| crystal | space group | case | theory | remark | result |
|---|---|---|---|---|---|
| ordered Ta₀.₅Nb₀.₅As₀.₅P₀.₅ | Imm2 | -3% uniaxial deformation along [100] | PET-MAD-S 1.6 (machine-learned potential) | - | E_strained − E_unstrained 11.03 meV per atom; applied uniaxial stress (σ > 0 for tension) -7.127 GPa |
| ZrSiC2 | R3m | - | DFT (PBEsol) | - | mh* (harmonic average over directions) 0.759 m_0 |
| ordered W₀.₅Mo₀.₅O₃ | P2₁ | -0.75% uniaxial deformation along [010] | DFT (PBEsol) | doubtful | conduction-band effective mass 0.56 m_0 |
| Nb₄KO₅F | P4/mmm | - | r2SCAN+rVV10 | - | average DOS within approximately ±0.4 eV of the Fermi level 0.202 states/eV per atom |